With r²SCAN+rVV10, we obtain for the (0001) facet of alpha-trimagnesium dibismuthide (P-3m1) an IP of 4.00 eV.
With r²SCAN, we obtain for the (001) surface of MnCr2S4 (C2/m) an IP of 5.58 eV.